DFT results

crystal  space group  case  theory  remark  result
Cu-Sn compound CuSn<sub>2</sub>  I4/mcm  -  PBEsol  -  volumetric mass density 8.202 g/cm³; nearest-neighbor distance averaged over all atoms 2.810 Å; lattice parameter a 6.683 Å; unit-cell edge length c 5.456 Å; average Cu-site bond length (10 nearest neighbors) 2.827 Å
Ba<sub>3</sub>OSe<sub>2</sub>  P-3m1  cell parameters taken from Ba<sub>3</sub>OS<sub>2</sub>  HSE06  -  calculated lowest direct bandgap 2.851 eV
Mg2Rh2P  P4/mbm  -  PET-OMat-S (machine-learned potential)  -  lowest Γ-point phonon frequency excluding acoustic modes (imaginary reported as negative) -128.7 cm-1
KAu<sub>2</sub>PSe<sub>4</sub>  I222  at p = 4.5 GPa  SevenNet-l3i5 (machine-learned potential)  doubtful: it relaxed to a cell whose proportions differ from the given one's by over 8%; without LO-TO splitting  maximum zone-center phonon frequency (no LO-TO splitting) 340 cm-1
SrMgCdAs<sub>2</sub>O<sub>8</sub>  R3  -  HSE06  doubtful: it includes the strain energy of another functional's geometry  excess enthalpy over a mechanical mixture of R-3 SrMg<sub>2</sub>As<sub>2</sub>O<sub>8</sub> and R-3 SrCd<sub>2</sub>As<sub>2</sub>O<sub>8</sub> 21.74 meV atom⁻¹
LiHSe  Cc  -  HSE06  without LO-TO splitting  maximum zone-center phonon frequency (no LO-TO splitting) 2390 cm-1
SrPdSb (strontium palladium antimonide)  P6<sub>3</sub>/mmc  -  PET-OMAD-S (machine-learned potential)  -  formation enthalpy -0.9 eV/atom
BaPb<sub>5</sub>Sr<sub>2</sub>Ta<sub>4</sub>O<sub>18</sub>  P-6  -  SevenNet-0 (machine-learned potential)  -  bulk modulus B<sub>0</sub> 81 GPa
PtNiSi (platinum nickel silicide)  P3m1  under uniaxial strain of +3.6% in the [1-100] direction, other dimensions fixed  r2SCAN  -  electron-phonon mass enhancement parameter λ 0.251; electronic MFP λ<sub>e</sub> (T = 300 K) 11.82 nm
RbK2LaBr6  R3, #146  +0.5% isotropic strain within the (0001) plane  MACE-MPA-0+D3(BJ) (machine-learned potential)  -  cell volume per atom 41 Å³/atom
LaInSe<sub>2</sub> (lanthanum indium selenide)  R3m  -  HSE06  -  formation enthalpy -1.5 eV/atom
InGa<sub>6</sub>P<sub>7</sub> (indium gallium phosphide)  Imm2  ε<sub>biax</sub> = +2.4% in the (001) plane, all other strains zero  GFN1-xTB (tight binding)  -  ΔE vs. the undeformed cell 12.24 meV atom⁻¹; ⟨σ<sub>∥</sub>⟩ (tension positive) 3.393 GPa
Li<sub>4</sub>MgZn<sub>3</sub>As<sub>4</sub> (lithium magnesium zinc arsenide)  P-43m  -  HSE06  doubtful: it includes the strain energy of another functional's geometry  excess enthalpy over a mechanical mixture of F-43m LiMgAs and F-43m LiZnAs 9.025 meV atom⁻¹
CdHgSeTe  R3m  +1% biaxial strain in the (0001) plane  PBEsol  -  lowest Γ-point phonon frequency excluding acoustic modes (imaginary reported as negative) 20.48 cm-1
Au-Zn compound AuZn<sub>5</sub>  P-62m  -  r²SCAN+SOC  -  electronic DOS in a window of about ±0.2 eV centered on the Fermi energy 0.160 states/eV per atom
Cu-Ga-Sn compound CuGaSn  F-43m  -  r2SCAN  -  volumetric mass density 7.353 g/cm³; nearest-neighbor distance averaged over all atoms 2.644 Å; lattice parameter a 6.106 Å; average Cu-site bond length (8 nearest neighbors) 2.644 Å
Pb<sub>2</sub>CdI<sub>6</sub> (lead cadmium iodide)  P-31m  -2.25% (0001) biaxial strain  LDA  -  cell volume per atom 37 Å³/atom
In<sub>3</sub>BN<sub>2</sub>P<sub>2</sub>  P-4m2  -  LDA  -  electronic DOS in a window of about ±0.2 eV centered on the Fermi energy 0.118 states/eV per atom
Ga<sub>2</sub>Sb<sub>4</sub>N<sub>3</sub>As<sub>3</sub>  Pmm2  cell parameters taken from Ga<sub>2</sub>Al<sub>4</sub>N<sub>3</sub>As<sub>3</sub>  r2SCAN  -  lowest Γ-point phonon frequency excluding acoustic modes (imaginary reported as negative) -199.7 cm-1
Pd-Pt-Ag compound PdPt<sub>5</sub>Ag<sub>2</sub>  Immm  -  PBEsol  -  electronic DOS in a window of about ±0.4 eV centered on the Fermi energy 0.974 states/eV per atom; modulus of rigidity (Hill average) 73.06 GPa; modulus of elasticity (Hill average) 198.3 GPa; largest normal-mode wavenumber at the simulation cell's Brillouin-zone center 221.6 cm-1; excess enthalpy over a mechanical mixture of Cmmm Pd<sub>3</sub>Ag and Cmmm Pt<sub>3</sub>Ag 7.117 meV atom⁻¹; polycrystalline Poisson's ratio ν (Hill average) 0.357
BiGa3Te6  R3m  -  rVV10  -  lowest Γ-point phonon frequency excluding acoustic modes (imaginary reported as negative) -47.04 cm-1
B3N2P  C222  -  PBEsol  -  formation enthalpy -0.6 eV/atom
Hf<sub>3</sub>S<sub>4</sub>Se<sub>2</sub>  P3m1  -  LDA  -  orientationally averaged effective hole mass (harmonic average) 0.287 m_e
ScAl<sub>3</sub>N<sub>4</sub> (scandium aluminum nitride)  R3m  -  r2SCAN  without LO-TO splitting  maximum zone-center phonon frequency (no LO-TO splitting) 832 cm-1
Cd<sub>2</sub>HgZnS<sub>4</sub> (cadmium mercury zinc sulfide)  R3m  -  LDA  -  effective mass of electrons 0.09 m_e
Ir-Pd-In-Ga compound Ir<sub>4</sub>Pd<sub>2</sub>In<sub>5</sub>Ga  I4/mmm  -  AM05  doubtful: it includes the strain energy of another functional's geometry  excess enthalpy over a mechanical mixture of P4/mmm Ir<sub>2</sub>PdGa<sub>3</sub> and P4/mmm Ir<sub>2</sub>PdIn<sub>3</sub> 7.284 meV atom⁻¹
Ba<sub>6</sub>ZrO<sub>8</sub> (barium zirconium oxide)  Fm-3m  -  r2SCAN  -  calculated bandgap 3.0 eV
Ba-Mg-Cu compound BaMgCu<sub>2</sub>  R-3m  cell parameters taken from BaMgAu<sub>2</sub>  LDA  -  electronic DOS in a window of about ±0.2 eV centered on the Fermi energy 0.549 states/eV per atom; mean Fermi speed 5.260 10⁵ m/s
Cd<sub>2</sub>HgZn<sub>3</sub>Te<sub>6</sub> (cadmium mercury zinc telluride)  P3m1  -  PBEsol  -  effective mass of electrons 0.04 m_e
Mg-Pt-Ag compound Mg<sub>2</sub>PtAg  Pmmm  -  PBEsol  -  lattice parameter a 3.034 Å; b 3.365 Å; unit-cell edge length c 6.468 Å; volumetric mass density 8.840 g/cm³; nearest-neighbor distance averaged over all atoms 2.754 Å
GaAlB2P4  Amm2  -3% biaxial strain in the (001) plane  PBEsol  -  cell volume per atom 15 Å³/atom
BaSrAgGe (barium strontium silver germanide)  R3m  -  PET-MAD-S 1.6 (machine-learned potential)  -  elastic stiffness c44 2.10 GPa; polycrystalline Poisson's ratio ν (Hill average) 0.273